First-principles data

Calculations on a neutral Pd-on-Ga antisite in Mg3Y3PdGa2 (P31m) (27-atom cell) with PBEsol yield a near-Fermi-level density of states (DOS, window half-width ≈ 0.4 eV) of 0.764 states/eV per atom.
With HISS, we obtain for Y substituting for Nb (7-fold site) in Nb5Se4 (I4/m) (1 in 15) a near-Fermi-level density of states (DOS, window half-width ≈ 0.4 eV) of 0.367 states/eV per atom.
With HSE06, we obtain for Ru$_3$WNi$_2$Cu$_2$Al$_8$ (Fmmm, orthorhombic) a near-Fermi-level density of states (DOS, window half-width ≈ 0.4 eV) of 0.349 states/eV per atom.
Calculations on a neutral magnesium-on-palladium antisite in Mg$_3$Pd (P6$_3$cm, hexagonal) (supercell of 24 atoms) with MS-PBEl yield a near-Fermi-level density of states (DOS, window half-width ≈ 0.4 eV) of 0.394 states/eV per atom.
With PBEsol, we obtain for a neutral platinum vacancy defect (site 4 of 4) in Pt$_4$NiCuAl$_9$ (P1, triclinic) (supercell of 45 atoms) a near-Fermi-level density of states (DOS, window half-width ≈ 0.4 eV) of 0.447 states/eV per atom.
With HSE06, we obtain for Ca$_2$CoPtN (P4/mmm, tetragonal) (remark: doubtful: a missing or small moment may come from starting with too little spin, or none) a near-Fermi-level density of states (DOS, window half-width ≈ 0.4 eV) of 0.255 states/eV per atom.
With PBEsol, we obtain for NbCr$_2$Mn$_3$Ru$_6$ (C2/m, monoclinic) a near-Fermi-level density of states (DOS, window half-width ≈ 0.4 eV) of 0.955 states/eV per atom, a DOS spin polarization near E$_F$ of 55.95 %, a largest local spin magnetic moment μ$_{spin}$ of 3.138 μ_B and a NbMnRu$_2$–CrMnRu$_2$ mixing energy (P4/mmm endmembers as reference) of 10.79 meV/atom.
Calculations on InBi$_2$Se$_4$ (Pbam, orthorhombic) with PBEsol yield a near-Fermi-level density of states (DOS, window half-width ≈ 0.4 eV) of 0.292 states/eV per atom.